Simulation summary

InGaSb2 (Pmc21) was studied in the study of doping limits (r²SCAN+rVV10, against HSE06's band edges), where its p-type doping limit above the valence-band top equals -0.93 eV and its n-type doping limit below the conduction-band bottom equals -0.43 eV.

Within the study of doping limits (r²SCAN, against HSE06's band edges), K₂AuTaO₄ (P4/mmm) is found to have a p-type doping limit above the valence-band top of 0.28 eV and a n-type doping limit below the conduction-band bottom of 1.16 eV.

NaZn2AlTe4 (I-4) was studied in the study of doping limits (r²SCAN, against HSE06's band edges), where its p-type doping limit above the valence-band top equals 1.02 eV, its n-type doping limit below the conduction-band bottom equals 0.39 eV and its lower doping limit equals 0.39 eV.

Within the study of doping limits (r²SCAN, against HSE06's band edges), TiSi2O6 (Ibam) is found to have a p-type doping limit above the valence-band top of 0.93 eV and a n-type doping limit below the conduction-band bottom of -0.48 eV.

Within the study of doping limits (r²SCAN+rVV10, against HSE06's band edges), PbO (Cmcm) is found to have a p-type doping limit above the valence-band top of 0.10 eV and a n-type doping limit below the conduction-band bottom of 0.29 eV.

Ag2Te3O8 (P21/c) was studied in the study of doping limits (r²SCAN, against HSE06's band edges), where its p-type doping limit above the valence-band top equals 1.20 eV.

Cs₄GeO₄ (C2/c) was studied in the study of doping limits (r²SCAN, against HSE06's band edges), where its p-type doping limit above the valence-band top equals 0.66 eV and its n-type doping limit below the conduction-band bottom equals 0.26 eV.

Within the study of doping limits (r²SCAN+rVV10, against HSE06's band edges), CaSnTe2 (Cmcm) is found to have a p-type doping limit above the valence-band top of -0.52 eV.

CsAlTe2 (C2/c) was studied in the study of doping limits (r²SCAN, against HSE06's band edges), where its p-type doping limit above the valence-band top equals -0.41 eV and its n-type doping limit below the conduction-band bottom equals 0.43 eV.

Within the study of doping limits (r²SCAN, against HSE06's band edges), Ag₃Al₂V₃O₁₂ (Ia3̄d) is found to have a p-type doping limit above the valence-band top of 0.56 eV and a n-type doping limit below the conduction-band bottom of 1.64 eV.

TlSe-type TlInSe₂ was studied in the study of doping limits (r²SCAN, against HSE06's band edges), where its p-type doping limit above the valence-band top equals -0.46 eV and its n-type doping limit below the conduction-band bottom equals -0.09 eV.

MoTeSe (P6̄m2) was studied in the study of doping limits (r²SCAN+rVV10, against HSE06's band edges), where its p-type doping limit above the valence-band top equals -1.19 eV and its n-type doping limit below the conduction-band bottom equals -1.34 eV.

ZrTiSn₂O₆ (R3) was studied in the study of doping limits (r²SCAN+rVV10, against HSE06's band edges), where its p-type doping limit above the valence-band top equals 0.43 eV.

Within the study of doping limits (r²SCAN, against HSE06's band edges), CdSiP₂ (Pna2₁) is found to have a p-type doping limit above the valence-band top of -0.05 eV, a n-type doping limit below the conduction-band bottom of 0.23 eV and a higher doping limit of 0.23 eV.

LiBaSr₂CuSc₂O₅Te₂ (I4̄m2) was studied in the study of doping limits (r²SCAN, against HSE06's band edges), where its p-type doping limit above the valence-band top equals -0.57 eV and its n-type doping limit below the conduction-band bottom equals 2.41 eV.

WZ InAs was studied in the study of doping limits (r²SCAN+rVV10, against HSE06's band edges), where its p-type doping limit above the valence-band top equals -0.78 eV and its n-type doping limit below the conduction-band bottom equals -1.16 eV.